Formula & Space group & System & Method & Remark & Result \\
\hline
Ca2Ir3Si & R-3m & neutral Ir vacancy, 24-atom cell & DFT-r2SCAN & - & density of states within about 0.4 eV of the Fermi level 0.506 states/eV per atom \\
tetragonal Hf$_4$RuCo & #123 & - & DFT-PBEsol & - & density of states within about 0.4 eV of the Fermi level 1.048 states/eV per atom; spin polarisation near the Fermi level -3.31 %; largest spin moment on one atom 0.298 μB \\
trigonal Ca$_3$Au$_4$Zn$_2$In$_2$ & #164 & neutral gold-on-indium antisite, supercell size: 33 atoms & N12 & - & density of states within about 0.4 eV of the Fermi level 0.483 states/eV per atom \\
hexagonal Co$_6$SiGe$_2$ & #189 & - & DFT-PBEsol & - & density of states within about 0.4 eV of the Fermi level 1.262 states/eV per atom; spin polarisation near the Fermi level -50.95 %; largest spin moment on one atom 0.938 μB \\
tetragonal V$_2$Fe$_4$Ni$_3$Pt$_3$ & #139 & - & optPBE-vdW & - & density of states within about 0.4 eV of the Fermi level 0.868 states/eV per atom; spin polarisation near the Fermi level -9.16 %; largest spin moment on one atom 2.606 μB \\
C40 VSi2 & P6222 & - & DFT-HSE06 & - & density of states within about 0.4 eV of the Fermi level 0.313 states/eV per atom \\
Pd2In3 & P-3m1 & Ag substituting for Pd, 1 in 12 & SG4 & - & density of states within about 0.4 eV of the Fermi level 0.277 states/eV per atom \\
monoclinic Ta$_7$WC$_4$ & #6 & - & TM & - & density of states within about 0.4 eV of the Fermi level 0.314 states/eV per atom \\
orthorhombic La$_6$Ru$_6$ZnCd$_2$ & #71 & - & DFT-PBEsol & - & density of states within about 0.4 eV of the Fermi level 0.817 states/eV per atom; energy of mixing from La2Ru2Zn and La2Ru2Cd in the Immm structure 4.341 meV/atom \\
L10 NiPt & - & chromium atom occupying a platinum lattice site, 1 out of 16 & GAM & - & density of states within about 0.4 eV of the Fermi level 1.413 states/eV per atom; spin polarisation near the Fermi level -44.90 %; net spin moment of the cell 19.86 μB; largest spin moment on one atom 2.673 μB \\
LaGe & Pnma & - & r2SCAN+SOC & - & density of states within about 0.4 eV of the Fermi level 0.737 states/eV per atom \\
rhombohedral Mg$_2$CoZn$_3$ & #166 & neutral vacancy on the magnesium sublattice, supercell size: 24 atoms & PBEsol+SOC & - & density of states within about 0.4 eV of the Fermi level 0.496 states/eV per atom \\
tetragonal Ag$_2$CuSiS$_4$ & #82 & neutral vacancy on the silver sublattice (site 1 of 2), supercell size: 32 atoms & HISS & doubtful: the average over energy may be far from the value at the Fermi level itself, and can even change the other way & density of states within about 0.4 eV of the Fermi level 0.515 states/eV per atom \\
triclinic CaAl$_3$Ge & #1 & strontium atom occupying a calcium lattice site, 1 out of 5 & GAM & - & density of states within about 0.4 eV of the Fermi level 0.408 states/eV per atom \\
hexagonal YAuSi & #194 & neutral gold-on-silicon antisite, supercell size: 24 atoms & DFT-PBEsol & - & density of states within about 0.4 eV of the Fermi level 0.490 states/eV per atom \\
trigonal Mg$_2$Zr$_4$CN & #164 & - & TM & - & density of states within about 0.4 eV of the Fermi level 0.677 states/eV per atom \\
HfNb2VO8 & Cmmm & Cl substituting for O (next to 1 Hf and 2 Nb), 1 in 16 & DFT-r2SCAN & - & density of states within about 0.4 eV of the Fermi level 0.173 states/eV per atom; spin polarisation near the Fermi level 94.33 %; net spin moment of the cell 5 μB; largest spin moment on one atom 1.922 μB \\
cubic ZrNbW$_4$ & #216 & - & MS-PBEl & - & density of states within about 0.4 eV of the Fermi level 0.587 states/eV per atom \\
monoclinic Ag$_9$Ge$_2$O$_8$I & #12 & chlorine atom occupying an oxygen lattice site (site 3 of 3), 1 out of 16 & MS-B86bl & - & density of states within about 0.4 eV of the Fermi level 0.063 states/eV per atom \\
orthorhombic Zr$_2$O & #58 & - & r2SCAN+rVV10 & - & density of states within about 0.4 eV of the Fermi level 0.446 states/eV per atom \\
rhombohedral MnGa$_4$ & #166 & ruthenium atom occupying a gallium lattice site, 1 out of 24 & HISS & - & density of states within about 0.4 eV of the Fermi level 0.244 states/eV per atom; spin polarisation near the Fermi level 4.29 %; net spin moment of the cell 0.742 μB; largest spin moment on one atom 3.028 μB \\
1T-PtSe2 & P-3m1 & Ge substituting for Pt, 1 in 9 & optB88-vdW & - & density of states within about 0.4 eV of the Fermi level 0.171 states/eV per atom \\
Y8C3N & R-3m & - & DFT-r2SCAN & - & density of states within about 0.4 eV of the Fermi level 0.686 states/eV per atom \\
Sr4MnSnO8 & P4/mmm & P substituting for O (next to 1 Sn), 1 in 16 & DFT-r2SCAN & not the ground state; doubtful & density of states within about 0.4 eV of the Fermi level 0.151 states/eV per atom; spin polarisation near the Fermi level 55.55 % \\